Task: estimate the transition-state theory on optB88-vdW//r2SCAN+rVV10 result for MoO2Cl2 adsorbed on a full inhibitor layer of (dimethylamino)trimethylsilane (bound by SiMe3(NMe2) + H* → SiC3H9* + C2H7N; 2.5 per nm²), less one molecule per cell, on amorphous HfO₂ surface bearing 6.7 OH groups per nm² (lateral cell area: 1.19 nm²) (remark: not checked against measurements; one patch of a glass that a learned potential made; with estimated vibrations).
Answer: Arrhenius activation energy of molecular desorption (400 °C) 1.45 eV, log10 of the rate constant of molecular desorption in s⁻¹ (250 °C) 4.7, log10 of the rate constant of molecular desorption in s⁻¹ (400 °C) 7.8 and log10 of the rate constant of molecular desorption in s⁻¹ (550 °C) 9.8

Task: estimate the transition-state theory on optB88-vdW//r2SCAN+rVV10 result for trimethoxy(propyl)silane adsorbed on amorphous SiO₂ surface bearing 4.1 OH groups per nm² (lateral cell area: 1.45 nm²) (remark: not checked against measurements; one patch of a glass that a learned potential made; the slab has a lower form).
Answer: Arrhenius activation energy of molecular desorption (250 °C) 1.59 eV, log10 of the rate constant of molecular desorption in s⁻¹ (150 °C) 1.5, log10 of the rate constant of molecular desorption in s⁻¹ (250 °C) 5.2, log10 of the rate constant of molecular desorption in s⁻¹ (350 °C) 7.6 and log10 of the rate constant of molecular desorption in s⁻¹ (450 °C) 9.4

Task: estimate the transition-state theory on ωB97M-V//r2SCAN+rVV10 result for HfCl4 adsorbed on a full inhibitor layer of butyltrihydroxysilane (bound by Si(nBu)(OH)3 + NH2* → SiC4H11O3* + NH3; 3.4 per nm²) on amorphous Si₃N₄ with surface densities of 4.3 NH₂ and 4.3 NH per nm² (lateral cell area: 1.16 nm²) (remark: not checked against measurements; it binds more strongly between the inhibitors; one patch of a glass that a learned potential made; rates may be too high at low temperature; the slab has a lower form; with estimated vibrations).
Answer: Arrhenius activation energy of molecular desorption (250 °C) 1.37 eV, log10 of the rate constant of molecular desorption in s⁻¹ (150 °C) 2.5, log10 of the rate constant of molecular desorption in s⁻¹ (250 °C) 5.6 and log10 of the rate constant of molecular desorption in s⁻¹ (350 °C) 7.7

Task: estimate the transition-state theory on optB88-vdW//r2SCAN+rVV10 result for (tert-butyl)(dimethylamino)dimethylsilane adsorbed on amorphous Al₂O₃ surface bearing 7.2 OH groups per nm² (lateral cell area: 1.11 nm²) (remark: not checked against measurements; one patch of a glass that a learned potential made; the slab has a lower form).
Answer: Arrhenius activation energy of molecular desorption (250 °C) 1.15 eV, log10 of the rate constant of molecular desorption in s⁻¹ (150 °C) 5.3, log10 of the rate constant of molecular desorption in s⁻¹ (250 °C) 8.0, log10 of the rate constant of molecular desorption in s⁻¹ (350 °C) 9.7 and log10 of the rate constant of molecular desorption in s⁻¹ (450 °C) 11.0

Q: What does transition-state theory on rev-vdW-DF2//r2SCAN+rVV10 give for HfCl4 adsorbed on a full inhibitor layer of bis(dimethylamino)dimethylsilane (bound by SiMe2(NMe2)2 + H* → SiC4H12N* + C2H7N; 2.0 per nm²) on amorphous TiO₂ surface bearing 4.1 OH groups per nm² (lateral cell area: 1.46 nm²) (remark: not checked against measurements; one patch of a glass that a learned potential made; with estimated vibrations)?
A: The Arrhenius activation energy of molecular desorption (250 °C) is 0.91 eV, the log10 of the rate constant of molecular desorption in s⁻¹ (150 °C) is 7.0, the log10 of the rate constant of molecular desorption in s⁻¹ (250 °C) is 9.1 and the log10 of the rate constant of molecular desorption in s⁻¹ (350 °C) is 10.5.

Task: estimate the transition-state theory on optB88-vdW//r2SCAN+rVV10 result for HfCl4 adsorbed on a full inhibitor layer of HCOOH (bound by HCOOH → CHO2* + ½ H2; 7.6 per nm²), less one molecule per cell, on clean (0001) surface of ruthenium (lateral cell area: 1.57 nm²) (remark: not checked against measurements; the inhibitors move aside, over an unknown barrier; with estimated vibrations).
Answer: Arrhenius activation energy of molecular desorption (250 °C) 1.69 eV, log10 of the rate constant of molecular desorption in s⁻¹ (150 °C) -3.2, log10 of the rate constant of molecular desorption in s⁻¹ (250 °C) 0.7 and log10 of the rate constant of molecular desorption in s⁻¹ (350 °C) 3.3

Q: What does transition-state theory on optB88-vdW//r2SCAN+rVV10 give for tetrakis(dimethylamido)zirconium adsorbed on clean TiN(100) (lateral cell area: 1.16 nm²) (remark: not checked against measurements)?
A: The Arrhenius activation energy of molecular desorption (250 °C) is 2.85 eV, the log10 of the rate constant of molecular desorption in s⁻¹ (150 °C) is -10.1, the log10 of the rate constant of molecular desorption in s⁻¹ (250 °C) is -3.6, the log10 of the rate constant of molecular desorption in s⁻¹ (350 °C) is 0.8 and the log10 of the rate constant of molecular desorption in s⁻¹ (450 °C) is 4.0.

Q: What does transition-state theory on rev-vdW-DF2//r2SCAN+rVV10 give for bis(ethylcyclopentadienyl)ruthenium adsorbed on a full inhibitor layer of butanethiol (bound by BuSH → C4H9* + S* + ½ H2; 2.7 per nm²) on clean (110) surface of tungsten (lateral cell area: 1.48 nm²) (remark: not checked against measurements; with estimated vibrations)?
A: The Arrhenius activation energy of molecular desorption (250 °C) is 0.71 eV, the log10 of the rate constant of molecular desorption in s⁻¹ (150 °C) is 9.8, the log10 of the rate constant of molecular desorption in s⁻¹ (250 °C) is 11.4 and the log10 of the rate constant of molecular desorption in s⁻¹ (350 °C) is 12.5.

Q: What does transition-state theory on optB88-vdW//r2SCAN+rVV10 give for MoO2Cl2 adsorbed on a full inhibitor layer of 1,2,4-triazole (bound by triazole → C2H3N3*; 2.6 per nm²), less one molecule per cell, on clean (110) surface of molybdenum (lateral cell area: 1.54 nm²) (remark: not checked against measurements; with estimated vibrations)?
A: The Arrhenius activation energy of molecular desorption (400 °C) is 4.50 eV, the log10 of the rate constant of molecular desorption in s⁻¹ (250 °C) is -25.2, the log10 of the rate constant of molecular desorption in s⁻¹ (400 °C) is -15.5 and the log10 of the rate constant of molecular desorption in s⁻¹ (550 °C) is -9.4.

Q: What does transition-state theory on optB88-vdW//r2SCAN+rVV10 give for MoCl5 adsorbed on a full inhibitor layer of 3-hexyne (bound by hexyne → C6H9* + ½ H2; 3.0 per nm²) on clean (111) surface of platinum (lateral cell area: 1.67 nm²) (remark: not checked against measurements; each molecule is taken to wait as the bound ion; the adsorbed precursor is ionized, so this holds only at about one per cell; with estimated vibrations)?
A: The Arrhenius activation energy of molecular desorption (400 °C) is 1.51 eV, the log10 of the rate constant of molecular desorption in s⁻¹ (250 °C) is 2.2, the log10 of the rate constant of molecular desorption in s⁻¹ (400 °C) is 5.5 and the log10 of the rate constant of molecular desorption in s⁻¹ (550 °C) is 7.6.

Q: What does transition-state theory on ωB97M-V//r2SCAN+rVV10 give for tetrakis(ethylmethylamido)hafnium adsorbed on amorphous Ta2O5 with 4.7 OH per nm² (1.27 nm² cell) (remark: not checked against measurements; crowded by its periodic images; one patch of a glass that a learned potential made; the slab has a lower form)?
A: The Arrhenius activation energy of molecular desorption (250 °C) is 2.07 eV, the log10 of the rate constant of molecular desorption in s⁻¹ (150 °C) is -2.4, the log10 of the rate constant of molecular desorption in s⁻¹ (250 °C) is 2.3, the log10 of the rate constant of molecular desorption in s⁻¹ (350 °C) is 5.5 and the log10 of the rate constant of molecular desorption in s⁻¹ (450 °C) is 7.8.

Task: estimate the transition-state theory on rev-vdW-DF2//r2SCAN+rVV10 result for HfCl4 adsorbed on a full inhibitor layer of diethyl sulfide (bound by Et2S → C4H9S* + ½ H2; 2.7 per nm²) on bare Cu(111) (1.48 nm² cell) (remark: not checked against measurements; the inhibitors move aside, over an unknown barrier; with estimated vibrations).
Answer: Arrhenius activation energy of molecular desorption (250 °C) 0.64 eV, log10 of the rate constant of molecular desorption in s⁻¹ (150 °C) 9.2, log10 of the rate constant of molecular desorption in s⁻¹ (250 °C) 10.7 and log10 of the rate constant of molecular desorption in s⁻¹ (350 °C) 11.7